{"compound": "cubic AlPb3", "space_group": "Pm-3m, #221", "method": "LAK", "remark": "doubtful: the cell and its end members may not have kept one structure", "mixing energy relative to Pb and Al in the Fm-3m structure [meV per atom]": 300.9}